| compound | symmetry | case | method | remark | A$_{iso}$(¹⁷⁷Hf) [MHz] | ¹⁷⁷Hf anisotropic hyperfine parameter b (A∥ = a + 2b) [MHz] |
|---|---|---|---|---|---|---|
| monoclinic hafnium oxide | P2$_1$/c, no. 14 | Hf self-interstitial, charge +1, spin 1/2, about C1 symmetry, nucleus: Hf with 7 O at 2.11 to 2.47 Å and 2 Hf at 2.56 to 2.72 Å, part of the defect and with the most spin | hybrid DFT (HSE06) | hardly checked against measurements for such a metal; the orbital term is left out, and may be large; the isotropic part lacks core polarization | 162 | 16.2 |